wurtzite aluminum nitride [P6_3mc, hexagonal], Zr–H defect pair (Zr_Al–H_i), charge -1, spin 1/2, about Cs symmetry, nucleus: Al with 4 N at 1.85 to 1.91 Å, 3.06 Å from the atom with the most spin by PBEsol on HSE06 geometries => quadrupole coupling constant C_Q(²⁷Al) 1.31 MHz, net spin within the atom's Voronoi cell 0.019 electrons
alpha-aluminum oxide, C–Mg defect pair (C_O–Mg_Al), charge 0, spin 1/2, about C1 symmetry, nucleus: Al with 5 O at 1.87 to 1.98 Å and 1 C at 1.94 Å, 1.94 Å from the atom with the most spin by r2SCAN on HSE06 geometries => quadrupole coupling constant C_Q(²⁷Al) -12.1 MHz, net spin within the atom's Voronoi cell -0.003 electrons